LDA gives a (110)-oriented surface of tetragonal CaSc4Zn5 intermetallic in P4/mmm (9.5 Å film) (remark: doubtful: it includes the strain energy of another functional's geometry) a surface energy of 1.32 J/m2.
PBEsol predicts that a neutral Mo antisite on the Ti site (MoTi) in cubic Ti2MoCu intermetallic in Fm-3m (32-atom cell) has a density of states within about 0.4 eV of the Fermi level of 0.838 states/eV per atom.
PBEsol predicts that Nb replacing Ta (NbTa) (next to 12 Co, 3 Ta and 1 W) in trigonal ordered TaW0.5Mo0.5Co4 in P3m1 (1 in 6) has a density of states within about 0.4 eV of the Fermi level of 1.491 states/eV per atom, a net spin moment of the cell of 0.000 μB and a largest spin moment on one atom of 0.000 μB.
PBEsol gives a (100)-oriented surface of orthorhombic hafnium zirconium nitride (Hf2ZrN) in Pnna (11.1 Å film) a work function of 3.30 eV.
r2SCAN+rVV10 predicts that a neutral Ta antisite on the vanadium site (Ta_V) in hexagonal tantalum vanadium nitride (Ta3VN4) in P-6m2 (32-atom cell, from the pure elements) (remark: doubtful: it includes the strain energy of another functional's geometry) has a formation energy of -0.26 eV.
LDA predicts that monoclinic HBiSe2O6 in Cc (remark: doubtful) has a mean electron effective mass of 1.37 m_e.
PBEsol predicts that Ba2Rh in P-3m1 has a density of states within about 0.4 eV of the Fermi level of 0.637 states/eV per atom.
PBEsol predicts that triclinic Mg5Rh4Ga2 intermetallic in P-1 has a bulk modulus of 108 GPa.
MACE-MPA-0 (machine-learned potential) gives a neutral Se vacancy (next to 3 W) in TaW3S4Se4 in Pmm2 (24-atom cell, from the pure elements) (remark: doubtful: it includes the strain energy of another functional's geometry) a formation energy of 2.58 eV.
r2SCAN+SOC gives the (001) surface of CaLaSe2 in I41/amd (14.8 Å film) a calculated band gap of 0.00 eV.
r2SCAN gives a (110)-oriented surface of cubic iron germanide (Fe3Ge) in Fm-3m (6.0 Å film) (remark: doubtful) a spin polarisation near the Fermi level of -52.04 %.
PBEsol predicts that As replacing Ge (AsGe) in orthorhombic Ba5Ge2Bi in Fmmm (1 in 8) (remark: doubtful: it relaxed to a cell whose proportions differ from the given one's by over 8%) has a density of states within about 0.4 eV of the Fermi level of 0.514 states/eV per atom.
r2SCAN gives the neutral Nb vacancy (VNb) (next to 6 Se) in orthorhombic MoNbSSe3 in Pmm2 (24-atom cell, from the pure elements) (remark: doubtful: it includes the strain energy of another functional's geometry) a formation energy of 5.07 eV.
HSE06 gives trigonal PtNiCu2Al6 intermetallic in P3m1 (remark: doubtful) a density of states within about 0.4 eV of the Fermi level of 0.152 states/eV per atom.
LDA gives cubic IrSn2 intermetallic in Fm-3m a density of states within about 0.4 eV of the Fermi level of 0.420 states/eV per atom.
MACE-MPA-0 (machine-learned potential) gives cubic manganese cobalt selenide (Mn3CoSe4) in P-43m (remark: not the ground state) a Poisson's ratio (Hill average) of 0.287, a longitudinal speed of sound in a polycrystal of 2.211 km/s, a transverse speed of sound in a polycrystal of 1.209 km/s and an elastic Debye temperature of 137.9 K.